Simulation summary

According to r²SCAN+rVV10, a Mo(110)/MgTiO₃(0001) (ilmenite structure) stack has an interface spacing of 1.90 angstrom.

According to r²SCAN+rVV10, 4H SiC(0001)B on top of CaMg₂N₂(0001), fit 2 has a work of separation of 2.82 J m-2, a minimum interfacial distance of 1.66 angstrom and an interfacial dipole of 1.24 eV.

According to r²SCAN+rVV10 with HSE06 band edges, Fm-3m NaCl(100) on Fm-3m AgBr(100) has a hole barrier from the film into the substrate of -2.25 eV and an electron barrier from the substrate into the film of 2.49 eV.

According to r²SCAN+rVV10, P6/mmm TaB2(10-11) on P-6m2 WN(10-10) has a work of separation of 1.66 J m-2, a minimum interfacial distance of 1.57 angstrom and a CPD of -0.578 eV.

According to DFT-r2SCAN, amorphous Sc0.8Al0.2O1.5 on 4H-SiC (remark: a learned potential made the glass) has a gate dielectric density of 3.49 g/cm³ and an optical dielectric constant of the insulator of 3.84.

According to DFT-r2SCAN, the TaB₂/AlP(110) contact has an interface energy of 1.37 J m-2.

At the r²SCAN+rVV10 with HSE06 band edges level, P212121 KAs(001) on P-3m1 MgBr2(0001) shows a hole barrier from the film into the substrate of 5.45 eV and an electron barrier from the substrate into the film of 1.34 eV.

At the r²SCAN+rVV10 level, P63/mmc InGaO3(0001) on P63/mmc LiNbO2(0001) shows a work of separation of 1.13 J m-2, a minimum interfacial distance of 1.87 angstrom and an interfacial dipole of 1.90 eV.